Within DFT (r2SCAN), Cs2ZnCl3F2 (Amm2) (remark: doubtful: the cell and its end members may not have kept one structure) is found to have an enthalpy of mixing ΔH_mix from the P4/mmm end members Cs₂ZnF₅ and Cs₂ZnCl₅ of -0.174 meV/atom.
Cl₄Cs₂FZn (P4/mmm) was studied in DFT (r2SCAN) (remark: doubtful: the cell and its end members may not have kept one structure), where its enthalpy of mixing ΔH_mix from the P4/mmm end members Cs₂ZnF₅ and Cs₂ZnCl₅ equals 25.68 meV/atom.